Computed values

tetragonal NaCoBa2N (#123) by PET-OMat-S (machine-learned potential) (remark: without LO-TO splitting) → highest phonon wavenumber at q = 0 (without LO–TO splitting) 660 cm^-1